First-principles data

PBE predicts that Al6S7 (space group P21/m) has a mean distance from the S site to its first shell of neighbours of 2.432 Å.
PBEsol gives Sc₂Ti₂S₇ (space group C2/m) a mean distance from the S site to its first shell of neighbours of 2.417 Å.